First-principles data

Calculations on tetragonal Ba₂CaNAs [P4/mmm] with r2SCAN meta-GGA yield an E_form of -1.0 eV atom⁻¹.

With EAM (force field), we obtain for Ti2Fe [I4/mmm] (+1.5% biaxial strain in the (110) plane, other dimensions held) (remark: doubtful: it relaxed to a cell whose proportions differ from the given one's by over 8%) a ΔE vs. the undeformed cell of 6.238 meV/atom and an avg. in-plane stress (+ = tension) of 4.238 GPa.

With DFT (PBEsol), we obtain for monoclinic InAlSe₂ [C2/c] an E_form of -0.6 eV atom⁻¹.

Calculations on monoclinic Ga₂AlB₂As₅ [Cm] with MS1 (remark: doubtful: it includes the strain energy of another functional's geometry) yield an energy relative to the Cm ordering with 42% unlike pairs of -4.360 meV/atom.

Calculations on rhombohedral LiFeHfZrO₆ [R3] with DFT (PBEsol) yield a largest local spin magnetic moment μ_spin of 3.980 μ_B.

Calculations on tetragonal PtNi₂Cu₂Al₅ [P4mm] with PBEsol+SOC yield a D(E) averaged from about 0.2 eV below to about 0.2 eV above E_F of 0.310 states/eV per atom.

With AM05, we obtain for Rb3TcH6 [Fm-3m] a softest optical mode frequency at q = 0 (negative if unstable) of -312.1 cm⁻¹.

Calculations on monoclinic C₁₄H₂₄Si₂ [C2/m] with rVV10 (remark: doubtful: two programs disagree under rVV10) yield an electron effective mass m* of 2.38 m_e.

With DFT (PBEsol), we obtain for cubic Ba₂SrMoO₆ [Fm3̄m] a ρ of 5.885 g cm⁻³, an average nearest-neighbour interatomic distance of 2.183 Å, a unit-cell parameter a of 8.552 Å and an average distance from the Sr site to its 6 nearest neighbors of 2.362 Å.

Calculations on Mg2SrUO6 [R-3] with MACE-MPA-0 (machine-learned potential) yield a bulk modulus K of 112 GPa.

With DFT (PBEsol), we obtain for tetragonal Al₄GaP₅ [I4̄] (lattice fixed to that of Al₄GaAs₅) a calculated min. direct gap of 1.938 eV.

Calculations on orthorhombic chlorogermane [Cmc2₁] (at a pressure of 4 GPa) with HSE06+D3 yield a unit-cell parameter a of 6.497 Å, a b of 5.131 Å, a length of lattice vector c of 7.746 Å, a ρ of 2.858 g cm⁻³, an average nearest-neighbour interatomic distance of 1.645 Å and a minimum first-shell distance around Ge of 1.504 Å.

Calculations on Sr3Mo2Se7 [I4/mmm] with HSE06 hybrid DFT (remark: doubtful: it includes the strain energy of another functional's geometry) yield an E_form of -1.1 eV atom⁻¹.

With DSH, we obtain for trigonal germanium carbide [P3m1] a calculated min. direct gap of 4.456 eV.

With HISS, we obtain for tetragonal UCo₅Si₃ [P4/mmm] (under biaxial strain of +2.25% in the (001) plane, other dimensions fixed) (remark: doubtful: a control may not isolate what it is meant to, or may not be quite as described) a D(E) averaged from about 0.2 eV below to about 0.2 eV above E_F of 0.341 states/eV per atom and a largest local spin magnetic moment μ_spin of 2.155 μ_B.

Calculations on Mg2Zn5STe6 [Cm] with HSE06 hybrid DFT yield a calculated min. direct gap of 2.088 eV.